Compound & Symmetry & Case & Functional & Remark & Nb 3d core-level binding energy shift relative to substitutional Nb on the Hf site in charge state +1 [eV] & Initial-state contribution to the Nb 3d core-level shift relative to substitutional Nb on the Hf site in charge state +1 [eV] & Final-state relaxation contribution to the Nb 3d BE shift (reference: Nb on the Hf sublattice at charge +1) [eV] \\
\hline
monoclinic HfO2 & P21/c & Nb on Hf's site next to interstitial O, charge -1, atom: Nb with 8 O at 1.94 to 2.44 Å, part of the defect & r2SCAN ΔSCF & such values missed their lab check, which had only other elements & -0.81 & -0.74 & -0.07 \\